compound & symmetry & case & method & remark & result \\
\hline
RuPd7 & Fm-3m & Ni substituting for Ru, 1 in 4 & PBEsol+DMFT & - & long-time d-shell moment in the paramagnet (maximum over sites) 0.795 Bohr magnetons; instantaneous d-shell moment (maximum over sites) 1.783 Bohr magnetons \\
monoclinic Fe2Co3Pt4 & C2/m, No. 12 & (001) surface plane, 7.5 Å film & PBEsol+DMFT & - & long-time d-shell moment in the paramagnet (maximum over sites) 2.637 Bohr magnetons; instantaneous d-shell moment (maximum over sites) 2.843 Bohr magnetons \\
cubic HfMoFe4 & F-43m, No. 216 & point defect Zr_{Hf}, 1 in 4 & PBEsol+DMFT & - & long-time d-shell moment in the paramagnet (maximum over sites) 1.004 Bohr magnetons; instantaneous d-shell moment (maximum over sites) 2.075 Bohr magnetons \\
monoclinic FeIr4 & C2/m, No. 12 & - & PBEsol+DMFT & - & long-time d-shell moment in the paramagnet (maximum over sites) 1.663 Bohr magnetons; instantaneous d-shell moment (maximum over sites) 2.346 Bohr magnetons \\
CrCo3 & P63/mmc & (0001) surface, 5.9 Å film & PBEsol+DMFT & - & long-time d-shell moment in the paramagnet (maximum over sites) 1.270 Bohr magnetons; instantaneous d-shell moment (maximum over sites) 2.580 Bohr magnetons; quasiparticle mass enhancement 1/Z 1.900 \\
monoclinic PdTe5 & P2/m, No. 10 & (100) surface plane, 5.1 Å film & PBEsol+DMFT & - & long-time d-shell moment in the paramagnet (maximum over sites) 0.000 Bohr magnetons; instantaneous d-shell moment (maximum over sites) 0.855 Bohr magnetons \\
hexagonal LaScNiP2 & P6_3mc, No. 186 & - & PBEsol+DMFT & - & long-time d-shell moment in the paramagnet (maximum over sites) 0.000 Bohr magnetons; instantaneous d-shell moment (maximum over sites) 1.001 Bohr magnetons \\
cubic ScTiMn4 & F-43m, No. 216 & - & PBEsol+DMFT & - & long-time d-shell moment in the paramagnet (maximum over sites) 0.788 Bohr magnetons; instantaneous d-shell moment (maximum over sites) 2.215 Bohr magnetons \\
hexagonal RhAl3 & P6_3/mmc, No. 194 & (0001) surface plane, 7.7 Å film & PBEsol+DMFT & - & long-time d-shell moment in the paramagnet (maximum over sites) 0.040 Bohr magnetons; instantaneous d-shell moment (maximum over sites) 1.120 Bohr magnetons; quasiparticle mass enhancement 1/Z 1.025 \\
orthorhombic H2MnOCl2 & Pnma, No. 62 & point defect P_{O}, 25% P & PBEsol+DMFT & - & long-time d-shell moment in the paramagnet (maximum over sites) 4.871 Bohr magnetons; instantaneous d-shell moment (maximum over sites) 4.883 Bohr magnetons \\
tetragonal HfFe4Ge2 & P4_2/mnm, No. 136 & (100) surface plane, 10.4 Å film & PBEsol+DMFT & - & long-time d-shell moment in the paramagnet (maximum over sites) 2.727 Bohr magnetons; instantaneous d-shell moment (maximum over sites) 2.887 Bohr magnetons \\
tetragonal V2Pt9Ag & P4/mmm, No. 123 & - & PBEsol+DMFT & - & long-time d-shell moment in the paramagnet (maximum over sites) 0.793 Bohr magnetons; instantaneous d-shell moment (maximum over sites) 2.005 Bohr magnetons \\
trigonal Mn2Fe3Al4 & P-3m1, No. 164 & - & PBEsol+DMFT & - & long-time d-shell moment in the paramagnet (maximum over sites) 1.862 Bohr magnetons; instantaneous d-shell moment (maximum over sites) 2.510 Bohr magnetons; quasiparticle mass enhancement 1/Z 3.395 \\
Fe & I4/mmm & - & PBEsol+DMFT & - & long-time d-shell moment in the paramagnet (maximum over sites) 0.581 Bohr magnetons; instantaneous d-shell moment (maximum over sites) 1.906 Bohr magnetons \\
Ta7NbC8 & P2/m & B substituting for C (site 4 of 4), 1 in 16 & PBEsol+DMFT & - & long-time d-shell moment in the paramagnet (maximum over sites) 0.032 Bohr magnetons; instantaneous d-shell moment (maximum over sites) 1.658 Bohr magnetons \\
Sr4MoAlO8 & Cmmm & - & PBEsol+DMFT & - & long-time d-shell moment in the paramagnet (maximum over sites) 0.846 Bohr magnetons; instantaneous d-shell moment (maximum over sites) 1.635 Bohr magnetons \\
hcp Ru & P63/mmc & - & PBEsol+DMFT & - & long-time d-shell moment in the paramagnet (maximum over sites) 0.095 Bohr magnetons; instantaneous d-shell moment (maximum over sites) 1.585 Bohr magnetons; quasiparticle mass enhancement 1/Z 1.186 \\
tetragonal HfZrTi2Mn2Ru2 & P-4m2, No. 115 & - & PBEsol+DMFT & - & long-time d-shell moment in the paramagnet (maximum over sites) 0.527 Bohr magnetons; instantaneous d-shell moment (maximum over sites) 1.960 Bohr magnetons; quasiparticle mass enhancement 1/Z 1.406 \\
B2 RuAl & Pm-3m & Pt substituting for Al, 1 in 16 & PBEsol+DMFT & - & long-time d-shell moment in the paramagnet (maximum over sites) 0.128 Bohr magnetons; instantaneous d-shell moment (maximum over sites) 1.434 Bohr magnetons \\
trigonal HfTi3Zn8 & P3m1, No. 156 & point defect V_{Ti}^{0} (next to 3 Hf, 1 Ti and 12 Zn), 36-atom cell & PBEsol+DMFT & - & long-time d-shell moment in the paramagnet (maximum over sites) 0.866 Bohr magnetons; instantaneous d-shell moment (maximum over sites) 1.891 Bohr magnetons \\
Heusler MnCo2Si & Fm-3m & Ta substituting for Mn, 1 in 8 & PBEsol+DMFT & - & long-time d-shell moment in the paramagnet (maximum over sites) 3.300 Bohr magnetons; instantaneous d-shell moment (maximum over sites) 3.502 Bohr magnetons \\
cubic Pd6BiO8 & Fm-3m, No. 225 & - & PBEsol+DMFT & - & long-time d-shell moment in the paramagnet (maximum over sites) 0.042 Bohr magnetons; instantaneous d-shell moment (maximum over sites) 0.866 Bohr magnetons \\
YMnC2 & P63/mmc & Ge substituting for C, 1 in 16 & PBEsol+DMFT & - & long-time d-shell moment in the paramagnet (maximum over sites) 2.477 Bohr magnetons; instantaneous d-shell moment (maximum over sites) 2.925 Bohr magnetons \\
monoclinic Co7Ag & Cm, No. 8 & - & PBEsol+DMFT & - & long-time d-shell moment in the paramagnet (maximum over sites) 0.966 Bohr magnetons; instantaneous d-shell moment (maximum over sites) 1.654 Bohr magnetons; quasiparticle mass enhancement 1/Z 2.419 \\
La3MnGaS7 & P63 & - & PBEsol+DMFT & not the ground state & long-time d-shell moment in the paramagnet (maximum over sites) 4.701 Bohr magnetons; instantaneous d-shell moment (maximum over sites) 4.733 Bohr magnetons \\
cubic Fe3Ge & Pm-3m, No. 221 & - & PBEsol+DMFT & - & long-time d-shell moment in the paramagnet (maximum over sites) 1.759 Bohr magnetons; instantaneous d-shell moment (maximum over sites) 2.312 Bohr magnetons \\
tetragonal MnGa3 & P4_2/mnm, No. 136 & (100) surface plane, 6.2 Å film & PBEsol+DMFT & - & long-time d-shell moment in the paramagnet (maximum over sites) 3.060 Bohr magnetons; instantaneous d-shell moment (maximum over sites) 3.305 Bohr magnetons \\
tetragonal LaRhAl5 & P4/mmm, No. 123 & - & PBEsol+DMFT & - & long-time d-shell moment in the paramagnet (maximum over sites) 0.010 Bohr magnetons; instantaneous d-shell moment (maximum over sites) 1.106 Bohr magnetons \\
V2MoTe6 & C2/m & sheet, 1 layer & PBEsol+DMFT & - & long-time d-shell moment in the paramagnet (maximum over sites) 0.277 Bohr magnetons; instantaneous d-shell moment (maximum over sites) 1.924 Bohr magnetons; quasiparticle mass enhancement 1/Z 1.256 \\
triclinic CrGe2F6 & P-1, No. 2 & point defect V_{Cr}^{0}, 36-atom cell & PBEsol+DMFT & - & long-time d-shell moment in the paramagnet (maximum over sites) 3.941 Bohr magnetons; instantaneous d-shell moment (maximum over sites) 3.973 Bohr magnetons \\
hexagonal Ti3N & P6_322, No. 182 & - & PBEsol+DMFT & - & long-time d-shell moment in the paramagnet (maximum over sites) 0.104 Bohr magnetons; instantaneous d-shell moment (maximum over sites) 1.597 Bohr magnetons \\
D019 Fe3Ga & P6_3/mmc, No. 194 & - & PBEsol+DMFT & - & long-time d-shell moment in the paramagnet (maximum over sites) 1.671 Bohr magnetons; instantaneous d-shell moment (maximum over sites) 2.289 Bohr magnetons \\